First-principles data

MACE-MPA-0 (machine-learned potential) gives KGaGeO4 in I-4 (remark: without LO-TO splitting) a top zone-centre optical mode of 813 cm-1.

r2SCAN+rVV10 predicts that Al2InAs3 in Cmc21 (+1.5% uniaxial strain along [001]) has a calculated minimum direct band gap of 1.560 eV.

MACE-MPA-0 (machine-learned potential) gives CoCu3In4 in P4/mmm (remark: doubtful: it relaxed to a cell whose proportions differ from the given one's by over 8%) an elastic stiffness c44 of 15.25 GPa and a Voigt-Reuss-Hill Poisson ratio ν_VRH of 0.440.

PBEsol predicts that Nb4CoPt3Al4 in Pm has a volume per atom of 15.2 A^3/atom.

r2SCAN+D3(BJ) gives C18H4Cl4As4S4 in P-1 (-1.5% uniaxial strain along [001]) a strain energy per atom of 0.292 meV/atom and an axial stress under uniaxial loading (tensile positive) of -0.403 GPa.

PET-OMat-S (machine-learned potential) predicts that Nb3Ru4Ti in I4/mmm has an enthalpy of formation of -0.31 eV atom⁻¹.

PBEsol predicts that Ta3Cu5 in P4/mmm (+2.4% biaxial strain in the (001) plane, other dimensions held) (remark: doubtful) has a strain energy per atom of 18.63 meV/atom.

PBEsol predicts that LaCoBi2 in P4/nmm has a DOS near EF (about ±0.2 eV) of 0.631 states/eV per atom, a spin polarization ratio near the Fermi energy of 0.63 %, a largest atomic spin magnetic moment of 0.969 Bohr magnetons, a MAE (positive for easy axis) of 0.034 meV/atom, a MCA energy density (+ easy axis, − easy plane) of 0.220 MJ/m³ and an orbital moment of the most magnetic element of 0.114 Bohr magnetons.

HSE06 gives Cr3Ge in Fm-3m (+0.5% biaxial strain in the (111) plane) a calculated bandgap energy of 0.00 eV. In experiments on unstrained Cr3Ge (A15, Pm-3n), the band gap is 0 eV (a metal, no gap).

SevenNet-l3i5 (machine-learned potential) predicts that LiMnAu2 in Fm-3m has a compression modulus of 115 GPa.

GLLB-SC gives Ag2ZnF4 in I4/mmm a directionally averaged hole effective mass (harmonic mean) of 2.359 m_e.

optB88-vdW gives USn in P4/mmm (remark: doubtful: it includes the strain energy of another functional's geometry) an enthalpy of formation of 0.10 eV atom⁻¹.